compound & system & functional & transverse strain in the plane [%] \\
\hline
Bi3SbSe6 & atomically thin sheet, in-plane uniaxial ε = +1%, ⊥ shortest lattice translation & PBEsol & -0.269 \\
In4Te2SeS & sheet, +0.75% uniaxial strain along a shortest lattice vector & PBE & -0.190 \\
TaSnS4 & atomically thin sheet, in-plane uniaxial ε = +1.5%, ⊥ shortest lattice translation & PBEsol & -0.288 \\
NiFePBr & atomically thin sheet, in-plane uniaxial ε = +0.8%, ⊥ shortest lattice translation & PBEsol & -0.194 \\
WMoS4 & sheet, +0.75% uniaxial strain along a shortest lattice vector & PBE & -0.175 \\
GeSe & atomically thin sheet, uniaxial Δa/a0 = +6%, with a the shortest lattice vector & PBEsol & -3.461 \\
HfSnS4 & atomically thin sheet, uniaxial Δa/a0 = +3%, with a the shortest lattice vector & PBEsol & -0.763 \\
Sn2ZrPtS4Se4 & atomically thin sheet, in-plane uniaxial ε = +0.75%, ⊥ shortest lattice translation & r2SCAN & -0.219 \\